Simulation summary

According to PBEsol on HSE06 geometries, a Sc$_{\mathrm{Y}}$ center in cubic yttrium sesquioxide (No. 206) (charge +1, spin 1/2, on the Y site with 6 O at a mean 2.28 Å, about C1 symmetry, nucleus: Y with 6 O at 2.22 to 2.34 Å, 2.34 Å from the atom with the most spin) (remark: the isotropic part lacks core polarization) has an isotropic ⁸⁹Y hyperfine coupling a of 5.92 MHz and an axial ⁸⁹Y hyperfine coupling b (A∥ = a + 2b) of -0.92 MHz.